DFT (PBEsol) gives Pd on W's site at the 1/2⟨111⟩ edge dislocation in W [Im-3m] (Burgers vector 1/2⟨111⟩, line along ⟨112⟩, glide plane (110), one defect per 7.7 Å of line) a d_NN(Pd) at the dislocation core of 2.51 Å, a net charge of Pd at the dislocation core from Löwdin population analysis of 0.35 e, a distance from the dislocation core center to the most stable site of 1.0 Å and an excess Voronoi volume of the lowest-energy site, evaluated in the undecorated dislocation core of -2.8 %. DFT (PBEsol) gives palladium replacing molybdenum at the pure edge (1/2)⟨111⟩ dislocation in Mo [Im-3m] (b = 1/2⟨111⟩, line direction ⟨112⟩, slip plane (110), defect spacing of 7.7 Å along the line) a d_NN(Pd) at the dislocation core of 2.51 Å, a net charge of Pd at the dislocation core from Löwdin population analysis of 0.30 e, a distance from the dislocation core center to the most stable site of 0.7 Å and an excess Voronoi volume of the lowest-energy site, evaluated in the undecorated dislocation core of -3.3 %.